Simulation summary

With r²SCAN on HSE06 geometries, we obtain for a Rh_i center in 4H-silicon carbide (P6_3mc, #186) (4H polytype, charge +2, spin 1/2, about Cs symmetry, nucleus: Si with 4 C at 1.86 to 1.88 Å, 4.05 Å from the atom with the most spin) (remark: the isotropic part lacks core polarization) an A_iso(²⁹Si) of -62.1 MHz and a silicon-29 dipolar hyperfine coupling constant (A∥ − A_iso)/2 of -8.03 MHz.